DFT results

[r2SCAN+rVV10] tetragonal BaMgBiF [P4/nmm, no. 129], (101) face, Ba termination above MgF: outer atoms move out from slab middle (Ba) = -0.34 Å